* monoclinic HfO<sub>2</sub>, In<sub>Hf</sub>-N<sub>O</sub> pair, charge -1, spin 1/2, on the O site with 3 Hf at a mean 2.08 Å, about C1 symmetry: DFT-HSE06 (remark: this charge is never the stable one) net unpaired spin on all hafnium atoms combined 0.00 electrons, net unpaired spin on all indium atoms combined 0.00 electrons, net unpaired spin on all nitrogen atoms combined 0.88 electrons, net unpaired spin on all oxygen atoms combined 0.12 electrons